1. wurtzite OZn (P63mc), Ag at the Zn position neighboring a vacant Zn site, charge +1, spin 1, about C1 symmetry, nucleus: Zn with 4 O at 1.94 to 2.02 Å, 3.97 Å from the atom with the most spin: PBEsol on HSE06 geometries (remark: the ground state is unsure) quadrupole coupling constant of ⁶⁷Zn 12.6 MHz, Voronoi atomic spin population ρ 0.017 electrons